Computed values

r2SCAN ΔSCF on r2SCAN+rVV10 geometries gives a surface Cu atom (bonded to O; 3.2 Å below the adsorbate-free surface's top heavy atom; one of 6 alike) beside reacted AlMe3 (split into CH3Al (on O), CH3 (on O) and CH3CuO (with CuO from the slab, with no bond to the surface)) on clean (111) surface of Cu2O (coverage 0.81 per nm²) (remark: its lab check passed, but had no case like this; another termination may be more stable; the surface is metastable, as it has a lower form; includes a rearrangement of the slab; other products may be lower; less sure for a transition metal in a compound) a Cu 2p3/2 binding energy shift relative to the substrate peak of -0.06 eV, an initial-state contribution to the Cu 2p3/2 core-level shift relative to the substrate peak of -0.14 eV and a Cu 2p3/2 final-state shift vs. the substrate line of 0.08 eV.